{"compound": "HoNiGe3", "space_group": "Cmmm", "method": "anisotropic Eliashberg theory in r2SCAN", "r2SCAN superconducting critical temperature from the anisotropic Eliashberg equations [K]": 0.9}
{"compound": "Ti4MnBi2", "space_group": "I4/mcm", "method": "r2SCAN+rVV10", "largest atomic magnetic moment [Bohr magnetons]": 2.27, "magnetization [T]": 0.08, "absolute spin polarisation at the Fermi level [%]": 70, "energy of the lowest non-ferromagnetic order relative to the ferromagnetic state [meV per magnetic atom]": 24}
{"compound": "Pd5Al6(01-13) surface", "space_group": "P-3m1", "method": "DFT (r2SCAN)", "work function [eV]": 4.64}
{"compound": "Zr3ON", "space_group": "R-3", "method": "linear response in r2SCAN", "electron-phonon coupling strength": 0.64}
{"compound": "BaSrHfZrO6", "space_group": "F-43m", "method": "DFT (r2SCAN)", "clamped-ion permittivity ε_∞ computed with the r2SCAN functional": 4.27}
{"compound": "LiMo2O4", "space_group": "Imma", "method": "HSE06, on the structure from r2SCAN+U", "ion-clamped dielectric constant from the HSE06 hybrid functional": 6.06}
{"compound": "BaY2MgO5", "space_group": "Immm", "system": "(110) surface", "method": "DFT (r2SCAN)", "surface energy [J/m^2]": 1.14}
{"compound": "Sr2PdGa3", "space_group": "P6/mmm", "system": "spin-orbit: if heavy", "method": "phonons alone in r2SCAN, at 300 K", "ρ_ph(300 K) from r2SCAN with any SOC correction [uOhm cm]": 54.96, "electron mean free path λ (300 K) [nm]": 3.09}
{"compound": "HgBeSe2", "space_group": "I-42d", "system": "temperature: 300, mass of: Hg, mass: 112.4", "method": "Boltzmann equation in r2SCAN, with Hg's mass set to 112.4", "average lattice thermal conductivity at room temperature (BTE, r2SCAN) with the atomic mass of one element changed [W m⁻¹ K⁻¹]": 2.09, "r2SCAN Boltzmann-transport lattice thermal conductivity κ_l along the best-conducting direction at room temperature after mass substitution on one element [W m⁻¹ K⁻¹]": 2.16, "lattice thermal conductivity along the least conductive direction at room temperature (BTE, r2SCAN, one element's atomic mass modified) [W m⁻¹ K⁻¹]": 1.96, "κ_L,max/κ_L,min at room temperature (r²SCAN, BTE, mass of one element modified)": 1.10, "mean phonon thermal conductivity of the isotopically pure crystal at room temperature from the Boltzmann transport equation in r2SCAN, with the mass of one element altered [W m⁻¹ K⁻¹]": 2.10, "mean fractional linewidth ⟨Γ/ω⟩ at room temperature from the phonon BTE (r2SCAN, one element assigned a different mass) [%]": 3.00}
{"compound": "BaAg8Al4", "space_group": "I4/mmm", "method": "r2SCAN, from the Fermi surface", "average plasma frequency [eV]": 4.81}
{"compound": "Sc2TeSe2", "space_group": "Immm", "method": "hybrid DFT (HSE06)", "volume per atom [Å3/atom]": 27.0}
{"compound": "SrGa2Te4", "space_group": "Cccm", "method": "G0W0 from HSE06 with spin-orbit coupling", "signed inversion gap at the G0W0 level (negative when bands are inverted) [eV]": 2.11, "G₀W₀ margin of the topological class [eV]": 2.11}